compound  space group  method  remark  E_form [eV/atom]
Ir3InAl2  P4/mmm  r²SCAN  -  -0.74
Nd-Ni-Al compound Nd₂Ni₂Al  Immm  r²SCAN  doubtful: it includes the strain energy of another functional's geometry  -0.41
Ti-Pt-Ga compound TiPtGa  P6₃/mmc  LDA  doubtful: it includes the strain energy of another functional's geometry  -0.86
NdSBr  P2₁/c  TM  doubtful: it includes the strain energy of another functional's geometry  -2.26